Calculated properties

IrSrBa2 [Immm] by r2SCAN+rVV10 -> net moment 0.00 μB per atom
CuSb2As [P4mm] by r²SCAN -> net moment 0.00 μB per atom